{"compound": "isolated H⁰–Cs⁰ atom pair", "system": "b = 0 trajectory on the lowest electronic state found, as a function of relative translational energy", "method": "scalar-relativistic MP2", "remark": "not checked against measurements", "minimum interatomic separation R_min in a collision at 1 eV [Å]": 1.619, "minimum interatomic separation R_min in a collision at 3 eV [Å]": 1.444, "minimum interatomic separation R_min in a collision at 10 eV [Å]": 1.148, "minimum interatomic separation R_min in a collision at 30 eV [Å]": 0.857, "minimum interatomic separation R_min in a collision at 100 eV [Å]": 0.580, "minimum interatomic separation R_min in a collision at 300 eV [Å]": 0.3732}
{"compound": "isolated K⁰–Ta⁰ atom pair", "system": "b = 0 trajectory on the lowest electronic state found, as a function of relative translational energy", "method": "scalar-relativistic CCSD(T)", "remark": "not checked against measurements; lacks spin-orbit coupling, which matters here", "minimum interatomic separation R_min in a collision at 10 eV [Å]": 1.680, "minimum interatomic separation R_min in a collision at 30 eV [Å]": 1.394, "minimum interatomic separation R_min in a collision at 100 eV [Å]": 1.088}
{"compound": "an isolated pair of neutral Ne and Te atoms", "system": "lowest electronic state found, head-on collision, by centre-of-mass energy", "method": "scalar-relativistic Hartree-Fock", "remark": "not checked against measurements", "minimum interatomic separation R_min in a collision at 1000 eV [Å]": 0.503, "minimum interatomic separation R_min in a collision at 3000 eV [Å]": 0.3336}
{"compound": "an isolated pair of neutral C and Tl atoms", "system": "lowest electronic state found, head-on collision, by centre-of-mass energy", "method": "scalar-relativistic CCSD(T)", "remark": "not checked against measurements; lacks spin-orbit coupling, which matters here", "minimum interatomic separation R_min in a collision at 1 eV [Å]": 1.652, "minimum interatomic separation R_min in a collision at 3 eV [Å]": 1.550, "minimum interatomic separation R_min in a collision at 10 eV [Å]": 1.364, "minimum interatomic separation R_min in a collision at 30 eV [Å]": 1.145, "minimum interatomic separation R_min in a collision at 100 eV [Å]": 0.888}
{"compound": "isolated Se⁰–Y⁰ atom pair", "system": "b = 0 trajectory on the lowest electronic state found, as a function of relative translational energy", "method": "scalar-relativistic PBE0", "remark": "not checked against measurements", "minimum interatomic separation R_min in a collision at 1 eV [Å]": 1.844, "minimum interatomic separation R_min in a collision at 3 eV [Å]": 1.783, "minimum interatomic separation R_min in a collision at 10 eV [Å]": 1.641, "minimum interatomic separation R_min in a collision at 30 eV [Å]": 1.424, "minimum interatomic separation R_min in a collision at 100 eV [Å]": 1.128, "minimum interatomic separation R_min in a collision at 300 eV [Å]": 0.863}
{"compound": "an isolated pair of neutral Sb and Os atoms", "system": "lowest electronic state found, head-on collision, by centre-of-mass energy", "method": "scalar-relativistic Hartree-Fock", "remark": "not checked against measurements; lacks spin-orbit coupling, which matters here", "minimum interatomic separation R_min in a collision at 3 eV [Å]": 2.053, "minimum interatomic separation R_min in a collision at 10 eV [Å]": 1.815, "minimum interatomic separation R_min in a collision at 30 eV [Å]": 1.568, "minimum interatomic separation R_min in a collision at 100 eV [Å]": 1.271, "minimum interatomic separation R_min in a collision at 300 eV [Å]": 1.008}
{"compound": "isolated Al⁰–Cu⁰ atom pair", "system": "b = 0 trajectory on the lowest electronic state found, as a function of relative translational energy", "method": "scalar-relativistic Hartree-Fock", "remark": "not checked against measurements", "minimum interatomic separation R_min in a collision at 1000 eV [Å]": 0.452, "minimum interatomic separation R_min in a collision at 3000 eV [Å]": 0.2995}
{"compound": "isolated F⁰–Sn⁰ atom pair", "system": "b = 0 trajectory on the lowest electronic state found, as a function of relative translational energy", "method": "scalar-relativistic CCSD(T)", "remark": "not checked against measurements", "minimum interatomic separation R_min in a collision at 1 eV [Å]": 1.472, "minimum interatomic separation R_min in a collision at 3 eV [Å]": 1.427, "minimum interatomic separation R_min in a collision at 10 eV [Å]": 1.320, "minimum interatomic separation R_min in a collision at 30 eV [Å]": 1.163, "minimum interatomic separation R_min in a collision at 100 eV [Å]": 0.936, "minimum interatomic separation R_min in a collision at 300 eV [Å]": 0.700}
{"compound": "isolated Al⁰–Br⁰ atom pair", "system": "b = 0 trajectory on the lowest electronic state found, as a function of relative translational energy", "method": "scalar-relativistic ωB97M-V", "remark": "not checked against measurements", "minimum interatomic separation R_min in a collision at 1000 eV [Å]": 0.4889, "minimum interatomic separation R_min in a collision at 3000 eV [Å]": 0.3205}
{"compound": "an isolated pair of neutral Be and Pb atoms", "system": "lowest electronic state found, head-on collision, by centre-of-mass energy", "method": "scalar-relativistic Hartree-Fock", "remark": "not checked against measurements; lacks spin-orbit coupling, which matters here", "minimum interatomic separation R_min in a collision at 1 eV [Å]": 1.920, "minimum interatomic separation R_min in a collision at 3 eV [Å]": 1.736, "minimum interatomic separation R_min in a collision at 10 eV [Å]": 1.454, "minimum interatomic separation R_min in a collision at 30 eV [Å]": 1.151, "minimum interatomic separation R_min in a collision at 100 eV [Å]": 0.854}
{"compound": "isolated Ge⁰–Sr⁰ atom pair", "system": "b = 0 trajectory on the lowest electronic state found, as a function of relative translational energy", "method": "scalar-relativistic ωB97M-V", "remark": "not checked against measurements", "minimum interatomic separation R_min in a collision at 1000 eV [Å]": 0.614, "minimum interatomic separation R_min in a collision at 3000 eV [Å]": 0.4298}
{"compound": "an isolated pair of neutral Al and Tl atoms", "system": "lowest electronic state found, head-on collision, by centre-of-mass energy", "method": "scalar-relativistic PBE0", "remark": "not checked against measurements", "minimum interatomic separation R_min in a collision at 300 eV [Å]": 0.821, "minimum interatomic separation R_min in a collision at 1000 eV [Å]": 0.575, "minimum interatomic separation R_min in a collision at 3000 eV [Å]": 0.3996}